Calculated properties

PBEsol predicts that intermetallic MnPdNiGa(1 0 0) surface in I$\bar{4}$m2, #119 (3.8 Å slab) has a magnetization M of 1.09 μ_B/atom.

r2SCAN gives a neutral Co-on-Ir antisite (next to 8 Co and 4 Ir) in Ir3Co5 in I4/mmm (32-atom cell) a DOS within ~0.4 eV of E$_{F}$ of 0.957 states/eV per atom, an electron spin polarization in an energy window around E$_{F}$ of -43.64 %, a total magnetization of the cell of 51.26 Bohr magnetons and a maximum local spin moment of 2.119 Bohr magnetons.